Simulation summary

formula  symmetry  method  result
MgSnN2  #156  GGA-PBE  formation energy from the elements -0.22 eV/atom
TiOCl2  P4/mmm  LDA (VWN)  calculated minimum direct band gap 1.205 eV